First-principles data

* ZrPdAl (space group Amm2, no. 38): r²SCAN enthalpy of formation -0.7 eV/atom